We ran DFT (r2SCAN) on Ga3BO6 (Pnma) and found that its net magnetic moment μ is 0.00 Bohr magnetons per atom.